RuTiCN (space group R3m) / PET-OMAD-S (machine-learned potential) / frequency of the lowest Γ-point optical mode (negative values denote imaginary frequencies) 165.3 cm-1
Ge2Au2Te5 (space group P-3m1) / r²SCAN+rVV10 / frequency of the lowest Γ-point optical mode (negative values denote imaginary frequencies) -31.03 cm-1
ZnNaAs (space group P4/nmm) / r²SCAN / frequency of the lowest Γ-point optical mode (negative values denote imaginary frequencies) 72.84 cm-1
AgNb4 (space group I4/mmm) / SevenNet-l3i5 (machine-learned potential) (remark: doubtful: it relaxed to a cell whose proportions differ from the given one's by over 8%) / frequency of the lowest Γ-point optical mode (negative values denote imaginary frequencies) 96.13 cm-1
hcp Al (space group P63/mmc), -1% biaxial strain in the (0001) plane / r²SCAN / frequency of the lowest Γ-point optical mode (negative values denote imaginary frequencies) 158.7 cm-1
NbZr2TiO8 (space group C222) / MACE-MPA-0 (machine-learned potential) / frequency of the lowest Γ-point optical mode (negative values denote imaginary frequencies) -65.15 cm-1
InAlHgTe2Se2 (space group C2) / SevenNet-l3i5 (machine-learned potential) / frequency of the lowest Γ-point optical mode (negative values denote imaginary frequencies) 33.13 cm-1
Fe4Pt (space group I4/mmm) / MACE-MPA-0 (machine-learned potential) / frequency of the lowest Γ-point optical mode (negative values denote imaginary frequencies) 108.8 cm-1